Relaxed structures from a DFT study of B on Be's site next to Li on Be's site in BeO (P63mc)

They can include metastable forms, forms that only their symmetry keeps from distorting, and reference structures, such as a clean host or a free molecule. Many lattices were held, and may come from another functional. Learned potentials proposed many of the starting structures, and made any amorphous part.

A supercell with the defect (1 B, 110 Be, 1 Li and 112 O atoms), relaxed in r2SCAN:
224
Lattice="-1.3454 -11.6513 4.3706 -9.4176 -6.9908 -4.3706 9.4176 2.3303 -8.7411" pbc="T T T"
O 0.003 -7.767 -11.46
O -1.338 -5.434 -11.457
O 2.692 -3.115 -11.455
O 1.356 -5.443 -11.449
Be 0 -6.218 -10.929
Be 1.341 -3.883 -10.925
O -1.344 -13.204 -9.276
O 0.006 -10.872 -9.274
O -1.342 -8.543 -9.272
O 1.355 -8.533 -9.274
O -2.686 -6.211 -9.274
O 0.017 -6.216 -9.274
O 3.908 -4.094 -9.279
O 1.317 -3.89 -9.272
O 5.379 -1.396 -9.325
O 2.773 -6.2 -9.237
B 4.004 -5.441 -8.755
Li 5.389 -3.102 -8.759
Be 6.712 -0.764 -8.751
Be -1.343 -14.754 -8.741
Be 0.002 -12.427 -8.74
Be -1.341 -10.098 -8.735
Be 1.346 -10.101 -8.74
Be -2.69 -7.765 -8.736
Be -0.002 -7.771 -8.739
Be 2.7 -7.802 -8.725
Be -4.036 -5.437 -8.742
Be -1.348 -5.436 -8.741
Be 1.324 -5.419 -8.729
Be 2.668 -3.135 -8.732
O 4.026 -5.446 -7.227
O -1.345 -14.76 -7.09
O -2.692 -12.434 -7.09
O 0 -12.431 -7.088
O 2.678 -12.421 -7.104
O -4.038 -10.101 -7.093
O -1.343 -10.098 -7.083
O 1.342 -10.094 -7.093
O 4.036 -10.098 -7.09
O -5.384 -7.765 -7.084
O -2.687 -7.765 -7.083
O 0 -7.767 -7.09
O 2.689 -7.773 -7.09
O 5.378 -7.767 -7.095
O -4.035 -5.437 -7.089
O -1.345 -5.437 -7.09
O 1.344 -5.438 -7.095
O 6.726 -5.439 -7.093
O -0.003 -3.105 -7.089
O 2.688 -3.112 -7.091
O 8.077 -3.106 -7.087
O 4.035 -0.772 -7.086
O 6.729 -0.772 -7.087
O 5.381 -3.106 -6.943
Be -2.692 -15.535 -6.557
Be -4.035 -13.207 -6.555
Be -1.345 -13.205 -6.555
Be 1.353 -13.209 -6.555
Be -5.38 -10.875 -6.56
Be -2.692 -10.876 -6.56
Be 0.001 -10.878 -6.553
Be 2.686 -10.875 -6.55
Be -4.035 -8.547 -6.564
Be -1.347 -8.546 -6.552
Be -5.38 -6.21 -6.554
Be -0.009 -6.217 -6.552
Be 2.666 -6.228 -6.568
Be 5.405 -6.22 -6.575
Be -1.348 -3.882 -6.554
Be 4.051 -3.839 -6.551
Be 8.066 -1.556 -6.562
Be 2.698 -1.549 -6.559
Be 6.727 0.773 -6.558
Be 1.336 -8.55 -6.55
Be 4.036 -8.553 -6.547
Be -2.694 -6.213 -6.549
Be 1.341 -3.877 -6.55
Be 6.716 -3.865 -6.542
Be 5.385 -1.564 -6.545
O -5.383 -15.534 -4.907
O -2.697 -15.535 -4.905
O -6.717 -13.205 -4.906
O -4.034 -13.205 -4.905
O -1.345 -13.205 -4.904
O 1.359 -13.235 -4.905
O -5.381 -10.875 -4.904
O -2.693 -10.875 -4.905
O 0.002 -10.881 -4.904
O 2.673 -10.844 -4.905
O 5.398 -10.841 -4.905
O -6.729 -8.547 -4.909
O -4.036 -8.548 -4.912
O -1.345 -8.546 -4.902
O 1.339 -8.536 -4.904
O 4.035 -8.536 -4.907
O 6.73 -8.532 -4.907
O -5.38 -6.212 -4.902
O -2.693 -6.214 -4.897
O 0.001 -6.213 -4.909
O 2.696 -6.21 -4.931
O 5.372 -6.205 -4.932
O -1.345 -3.881 -4.911
O 1.34 -3.882 -4.907
O 4.019 -3.902 -4.902
O 6.743 -3.89 -4.88
O 2.692 -1.557 -4.904
O 5.382 -1.538 -4.877
Be -6.727 -14.759 -4.371
Be -4.041 -14.759 -4.37
Be -1.361 -14.754 -4.368
Be -5.378 -12.43 -4.372
Be -2.689 -12.427 -4.371
Be 0.011 -12.438 -4.372
Be 2.712 -12.413 -4.377
Be -6.728 -10.1 -4.377
Be -4.036 -10.098 -4.376
Be -1.344 -10.102 -4.371
Be 1.342 -10.091 -4.367
Be 4.036 -10.096 -4.372
Be 6.73 -10.089 -4.369
Be -8.072 -7.769 -4.373
Be -5.381 -7.769 -4.397
Be -2.692 -7.77 -4.372
Be -0.005 -7.765 -4.366
Be 2.689 -7.767 -4.374
Be 5.38 -7.763 -4.376
Be -6.725 -5.437 -4.369
Be -1.345 -5.434 -4.369
Be 1.344 -5.434 -4.374
Be 4.033 -5.437 -4.368
Be 6.73 -5.434 -4.371
Be -2.689 -3.108 -4.369
Be -0.005 -3.104 -4.369
Be 2.687 -3.109 -4.369
Be 5.384 -3.106 -4.386
Be 1.347 -0.779 -4.371
Be 4.038 -0.774 -4.366
Be -4.036 -5.437 -4.345
O -5.386 -7.782 -2.751
O -8.073 -17.088 -2.719
O -6.727 -14.759 -2.719
O -4.039 -14.758 -2.719
O -8.067 -12.425 -2.717
O -5.38 -12.427 -2.72
O -2.692 -12.425 -2.719
O 0.002 -12.431 -2.721
O -6.725 -10.095 -2.713
O -4.041 -10.093 -2.711
O -1.347 -10.103 -2.721
O 1.342 -10.095 -2.716
O 4.037 -10.095 -2.72
O -2.703 -7.786 -2.723
O -0.006 -7.768 -2.717
O 2.689 -7.765 -2.725
O 5.381 -7.765 -2.726
O -4.046 -5.446 -2.682
O -1.334 -5.432 -2.734
O 1.352 -5.437 -2.728
O 4.038 -5.441 -2.722
O -2.68 -3.099 -2.734
O 0.004 -3.103 -2.721
O 2.691 -3.108 -2.72
O 1.346 -0.776 -2.72
Be -8.074 -15.535 -2.186
Be -5.383 -15.537 -2.18
Be -9.421 -13.201 -2.187
Be -6.727 -13.206 -2.185
Be -4.036 -13.206 -2.186
Be -1.345 -13.202 -2.185
Be -8.076 -10.876 -2.188
Be -5.382 -10.881 -2.188
Be -2.691 -10.872 -2.187
Be 0.001 -10.877 -2.186
Be 2.692 -10.877 -2.186
Be -6.716 -8.546 -2.221
Be -4.053 -8.536 -2.221
Be -1.35 -8.55 -2.183
Be 1.342 -8.544 -2.185
Be 4.035 -8.545 -2.189
Be -5.391 -6.244 -2.193
Be -2.668 -6.221 -2.163
Be 0.002 -6.211 -2.183
Be 2.692 -6.214 -2.184
Be -4.036 -3.858 -2.162
Be -1.348 -3.884 -2.184
Be 1.345 -3.884 -2.186
Be 0.001 -1.553 -2.185
Be 2.689 -1.554 -2.189
O -2.552 -6.289 -0.583
O -9.416 -17.867 -0.531
O -8.074 -15.537 -0.536
O -5.382 -15.538 -0.529
O -6.726 -13.204 -0.536
O -4.036 -13.202 -0.537
O -1.349 -13.198 -0.536
O -5.383 -10.882 -0.531
O -2.709 -10.855 -0.533
O -0.002 -10.88 -0.534
O 2.69 -10.872 -0.532
O -1.354 -8.572 -0.533
O -4.163 -8.486 -0.504
O 1.345 -8.547 -0.535
O 0.036 -6.215 -0.536
O -1.342 -3.88 -0.538
O 1.35 -3.882 -0.535
O 0.004 -1.549 -0.533
Be -6.729 -14.76 0.002
Be -5.381 -12.443 0.004
Be -2.695 -12.425 0
Be -4.057 -10.114 0.012
Be -1.344 -10.103 0.004
Be 1.345 -10.099 -0.001
Be 0.001 -7.766 -0.005
Be -2.656 -7.729 0.007
Be -1.337 -5.449 -0.011
Be 1.355 -5.438 0
Be -0.006 -3.11 -0.003
O -2.688 -12.422 1.647
O -0.001 -7.767 1.648
O -1.344 -10.099 1.654
Be -4.032 -13.206 2.191
Be -2.684 -10.876 2.188
Be 0.002 -10.875 2.186
Be -1.342 -8.542 2.185

A supercell with the defect (111 Be, 1 Li and 112 O atoms, charge -1), relaxed in r2SCAN:
224
Lattice="-1.3454 -11.6513 4.3706 -9.4176 -6.9908 -4.3706 9.4176 2.3303 -8.7411" pbc="T T T"
O 0 -7.767 -11.46
O -1.345 -5.438 -11.461
O 1.343 -5.438 -11.46
O 2.691 -3.109 -11.461
Be -0.001 -6.216 -10.92
Be 1.346 -3.884 -10.926
O -1.344 -13.205 -9.275
O 0 -10.877 -9.281
O -1.344 -8.543 -9.272
O 1.344 -8.542 -9.272
O -2.692 -6.213 -9.282
O 0 -6.215 -9.273
O 2.691 -6.212 -9.281
O 1.346 -3.882 -9.279
O 4.037 -3.885 -9.276
O 5.387 -1.563 -9.275
Be -1.342 -14.757 -8.74
Be 0 -12.427 -8.741
Be -1.345 -10.099 -8.739
Be 1.344 -10.099 -8.739
Be -2.692 -7.766 -8.74
Be 0 -7.767 -8.713
Be 2.691 -7.765 -8.739
Be -4.036 -5.437 -8.741
Be -1.347 -5.437 -8.74
Be 1.347 -5.437 -8.739
Be 4.035 -5.438 -8.741
Be 0.001 -3.108 -8.74
Be 2.691 -3.107 -8.741
Be 5.386 -3.112 -8.742
Be 4.042 -0.785 -8.741
Be 6.729 -0.779 -8.741
Be 8.074 1.553 -8.74
O -1.344 -14.76 -7.091
O -2.692 -12.434 -7.093
O 0 -12.434 -7.092
O 2.692 -12.434 -7.093
O -4.037 -10.099 -7.09
O -1.347 -10.114 -7.105
O 1.347 -10.114 -7.105
O 4.037 -10.097 -7.09
O -5.387 -7.766 -7.092
O -2.706 -7.761 -7.106
O 0 -7.767 -7.068
O 2.705 -7.761 -7.106
O 5.388 -7.766 -7.092
O -4.041 -5.435 -7.091
O -1.358 -5.427 -7.106
O 1.358 -5.427 -7.106
O 4.04 -5.434 -7.091
O 6.726 -5.436 -7.084
O 0.001 -3.106 -7.09
O 2.695 -3.103 -7.093
O 5.382 -3.107 -7.091
O 8.069 -3.104 -7.083
O 4.039 -0.78 -7.09
O 6.727 -0.777 -7.09
Be -2.691 -15.535 -6.555
Be -4.039 -13.207 -6.557
Be -1.345 -13.205 -6.555
Be 1.346 -13.205 -6.556
Be -5.383 -10.876 -6.556
Be -2.69 -10.879 -6.552
Be 0 -10.872 -6.555
Be 2.689 -10.878 -6.552
Be -4.038 -8.542 -6.552
Be 4.038 -8.541 -6.552
Be -5.381 -6.214 -6.554
Be -2.688 -6.216 -6.555
Be 2.688 -6.215 -6.555
Be 5.381 -6.213 -6.554
Be -1.348 -3.882 -6.552
Be 1.349 -3.882 -6.552
Be 4.036 -3.883 -6.555
Be 6.726 -3.883 -6.553
Be 2.691 -1.55 -6.557
Be 5.381 -1.554 -6.556
Be 6.724 0.778 -6.557
Be -1.363 -8.555 -6.533
Be 1.363 -8.554 -6.533
Be 0 -6.193 -6.533
Be 8.073 -1.552 -6.549
O -1.488 -8.627 -4.956
O 1.488 -8.627 -4.956
O 0 -6.049 -4.956
O -5.379 -15.537 -4.904
O -2.689 -15.534 -4.908
O -6.73 -13.207 -4.902
O -4.042 -13.213 -4.906
O -1.346 -13.209 -4.905
O 1.346 -13.209 -4.906
O -5.39 -10.879 -4.905
O -2.713 -10.908 -4.906
O 0 -10.878 -4.91
O 2.713 -10.908 -4.907
O 5.389 -10.878 -4.904
O -6.738 -8.543 -4.904
O -4.075 -8.547 -4.906
O 4.075 -8.547 -4.906
O 6.737 -8.545 -4.903
O -5.384 -6.213 -4.904
O -2.693 -6.213 -4.909
O 2.693 -6.212 -4.909
O 5.384 -6.213 -4.904
O 4.039 -3.881 -4.905
O 6.725 -3.884 -4.906
O -1.363 -3.848 -4.906
O 1.363 -3.848 -4.906
O 5.381 -1.555 -4.908
O 2.695 -1.544 -4.905
Be -6.726 -14.761 -4.366
Be -4.038 -14.762 -4.371
Be -5.386 -12.432 -4.373
Be -2.697 -12.437 -4.37
Be 0 -12.42 -4.373
Be -6.73 -10.098 -4.371
Be -4.04 -10.101 -4.376
Be -1.365 -10.091 -4.382
Be 1.365 -10.09 -4.383
Be 4.039 -10.1 -4.376
Be -8.076 -7.768 -4.369
Be -5.39 -7.768 -4.37
Be -2.693 -7.789 -4.382
Li 0 -7.767 -4.388
Be 2.693 -7.788 -4.382
Be 5.39 -7.768 -4.369
Be -6.725 -5.436 -4.37
Be -4.028 -5.442 -4.372
Be -1.328 -5.424 -4.382
Be 1.329 -5.424 -4.382
Be 4.028 -5.441 -4.372
Be 6.726 -5.437 -4.37
Be 0 -3.102 -4.376
Be 2.695 -3.097 -4.37
Be 5.382 -3.107 -4.369
Be 4.038 -0.774 -4.371
O -8.073 -17.092 -2.713
O -6.725 -14.756 -2.713
O -4.04 -14.755 -2.721
O -8.069 -12.424 -2.712
O -5.382 -12.427 -2.721
O -2.693 -12.432 -2.718
O 0.001 -12.428 -2.72
O -6.728 -10.097 -2.719
O -4.038 -10.098 -2.721
O -1.348 -10.102 -2.717
O 1.349 -10.101 -2.717
O 4.037 -10.098 -2.722
O -5.386 -7.767 -2.718
O -2.695 -7.769 -2.717
O 2.695 -7.768 -2.717
O 5.385 -7.769 -2.718
O -4.036 -5.439 -2.72
O -1.347 -5.433 -2.716
O 1.347 -5.433 -2.716
O 4.036 -5.438 -2.72
O -2.694 -3.105 -2.717
O -0.001 -3.105 -2.72
O 2.693 -3.103 -2.718
O 1.344 -0.777 -2.719
O 0 -7.768 -2.562
Be -8.073 -15.534 -2.187
Be -5.381 -15.535 -2.183
Be -9.417 -13.206 -2.187
Be -6.726 -13.203 -2.182
Be -4.037 -13.203 -2.184
Be -1.344 -13.203 -2.186
Be -8.073 -10.873 -2.178
Be -5.38 -10.873 -2.187
Be -2.686 -10.871 -2.189
Be 0 -10.865 -2.193
Be 2.686 -10.871 -2.189
Be -6.727 -8.544 -2.185
Be -4.031 -8.542 -2.189
Be -1.329 -8.536 -2.176
Be 1.33 -8.535 -2.176
Be 4.03 -8.543 -2.189
Be -5.379 -6.215 -2.186
Be -2.682 -6.22 -2.192
Be 0 -6.233 -2.176
Be 2.682 -6.219 -2.192
Be -4.034 -3.888 -2.186
Be -1.345 -3.89 -2.188
Be 1.344 -3.889 -2.188
Be -0.001 -1.556 -2.187
Be 2.689 -1.553 -2.185
O -9.416 -17.866 -0.532
O -8.073 -15.535 -0.534
O -5.384 -15.534 -0.533
O -6.725 -13.205 -0.535
O -4.042 -13.196 -0.533
O -1.346 -13.195 -0.535
O -5.382 -10.873 -0.538
O -2.693 -10.875 -0.533
O 0.001 -10.871 -0.532
O 2.694 -10.876 -0.534
O -1.361 -8.554 -0.504
O 1.361 -8.553 -0.504
O -4.04 -8.544 -0.533
O -2.688 -6.217 -0.531
O 0 -6.197 -0.503
O -1.345 -3.882 -0.532
O 1.344 -3.881 -0.532
O -0.001 -1.553 -0.534
Be -6.726 -14.759 0
Be -4.04 -14.75 0.001
Be -5.384 -12.424 0.002
Be -2.693 -12.425 -0.001
Be 0.001 -12.422 -0.003
Be -4.036 -10.097 -0.001
Be -1.347 -10.098 0.004
Be 1.348 -10.098 0.004
Be -2.692 -7.771 0.005
Be 0 -7.768 -0.013
Be -1.344 -5.436 0.006
Be 1.344 -5.435 0.005
Be -0.001 -3.108 0
O -2.691 -12.428 1.652
O -1.344 -10.102 1.658
O 0 -7.768 1.655
Be -4.037 -13.205 2.187
Be -2.689 -10.875 2.187
Be 0.001 -10.876 2.188
Be -1.344 -8.544 2.184
